## potassium tantalum arsenide (KTaAs2) (I-42d), ε_biax = +1.6% in the (001) plane, all other strains zero
HSE results
remark: without LO-TO splitting
top optical phonon: 303 cm-1

## VTaP2 (Pmc21)
PBEsol+DMFT results
largest lasting moment of a d shell in the paramagnet: 0.253 μB
largest instantaneous moment of a d shell: 1.866 μB
mass enhancement of the quasiparticles: 1.208

## AgCu3Pt2 (P3m1)
SCAN results
energy of formation: -0.10 eV/atom

## WTi4 (C2/m)
HSE03 results
remark: without LO-TO splitting
top optical phonon: 244 cm-1

## barium calcium arsenide (BaCa2As2) (P-3m1), with the lattice vectors of BaCa2P2
GGA-PBEsol results
lowest optical phonon at the zone centre (negative if imaginary): 87.21 cm⁻¹

## AlVO4 (F-43m)
HSE results
computed band gap: 5.05 eV

## PbSn intermetallic (R-3m), under uniaxial strain of -2% in the [1-100] direction
r²SCAN results
lattice constant c: 47.02 Å
density: 7.043 g/cm³
mean distance to the nearest neighbour: 2.897 Å
shortest distance from Sn to its first shell of neighbours: 2.841 Å
longest distance from Sn to its first shell of neighbours: 2.928 Å
mean transverse strain: 0.618 %

## Cu2Al (Cmmm)
PET-OMAD-S (machine-learned potential) results
lowest optical phonon at the zone centre (negative if imaginary): 108.3 cm⁻¹